formula & space group & case & functional & Ead (intact CH4, r2SCAN) [eV] \\
\hline
CuPd4Mg & Cmmm, No. 65 & (131) face & DFT (r2SCAN) & -0.10 \\